DFT results

RuAl(110) (clean surface), surface Ru atom (bonded to 6 Al and 4 Ru, and to 3 C of the adsorbate; 0.2 Å above the adsorbate-free surface's top heavy atom) beside reacted MgCp2 (split into C5H5Mg (on Al and Ru) and C5H5 (on Ru)), θ = 1.00 nm⁻² by RPBE ΔSCF on r²SCAN+rVV10 geometries (remark: its lab check passed, but had no case like this; its calibration, in a metal, may not carry over; other products may be lower) → Ru 3d5/2 core-level binding energy relative to EF (calibrated against one experimental peak) 279.32 eV
Ru(0001)-(2×2) with 0.25 ML of O in hcp sites, surface Ru atom (bonded to O and 9 Ru, and to Hf of the adsorbate; 1.2 Å below the adsorbate-free surface's top heavy atom; one of 2 alike) beside the adsorbed product of the step Hf(NMe2)4 → Hf(NMe2)3* + NMe2*, θ = 0.99 nm⁻² by r²SCAN ΔSCF on r²SCAN+rVV10 geometries (remark: its lab check passed, but had no case like this; the product may have lower forms) → Ru 3d5/2 core-level binding energy relative to EF (calibrated against one experimental peak) 279.90 eV, ΔBE(Ru 3d5/2) vs. the substrate peak -0.09 eV, Ru 3d5/2 XPS shift due to initial-state effects, measured from the substrate's own peak -0.09 eV, final-state relaxation term in BE(Ru 3d5/2) − BE(substrate Ru 3d5/2) 0.00 eV